Simulation summary

With optB88-vdW, we obtain for BiZnAsSe (R3m) a formation energy from the elements of -0.2 eV atom⁻¹.
With LAK, we obtain for RuOsCaO6 (P312) a net magnetization of 0.0 μB per atom.